Simulation summary

BiMgCaF (space group P4/nmm, No. 129) by GGA-PBEsol → θ_D^el 238.3 K
SbBN2 (space group P-6m2, No. 187) by MACE-MPA-0 (machine-learned potential) (remark: doubtful: it includes the strain energy of another functional's geometry) → formation enthalpy 1.3 eV per atom
GeSc2Te4 (space group I-4m2, No. 119) by rSCAN (remark: doubtful: it includes the strain energy of another functional's geometry) → formation enthalpy -0.9 eV per atom
AlB5N6 (space group Amm2, No. 38), at 2 gigapascals by rev-vdW-DF2 → V/N 9 A^3/atom
LiHS (lithium hydrogen sulfide) (space group Ama2, No. 40), shear strain of +2.25% between the [001] and [010] directions by GGA-PBEsol (remark: without LO-TO splitting) → highest-frequency Γ mode without LO–TO splitting 2536 cm^-1
GeTiO4 (space group Cmmm, No. 65) by LDA → formation enthalpy -2.7 eV per atom
PtTaSe4 (space group P2/m, No. 10), in the TaPtS4 lattice by PBE+D3(BJ) → DOS near E_F (about ±0.2 eV) 0.613 states/eV per atom
InAg3 (space group Cm, No. 8) by GGA-PBEsol → formation enthalpy 0.0 eV per atom